DFT results

ThTaN₃ in R3c, rhombohedral | TASK | calculated min. direct gap minus E_g (TASK mGGA): 0.16 eV
Hg₂(BF₄)F₃ in R3̄, rhombohedral | HSE06+D3 | atomic volume: 16.7 Å3/atom
HfZrTeSe3 in C2/m | HSE06 hybrid DFT | calculated minimum direct energy gap: 0.55 eV | calculated band gap with SOC: 0.25 eV | D_calc: 5.90 g cm⁻³ | energy relative to the most stable decomposition products: 12 meV per atom
CaPdSn₂O₆ in Cmmm, orthorhombic, H interstitial | the study of a defect in HSE06 (with r2SCAN+rVV10's lattice and size correction) | E_C − E_D of interstitial hydrogen (HSE06): 0.38 eV | ionisation energy of the defect's deepest level with respect to the nearer band edge (HSE06): 0.38 eV | H⁺ interstitial formation energy at the valence band edge with respect to gas-phase H₂ (HSE06 hybrid functional): 0.76 eV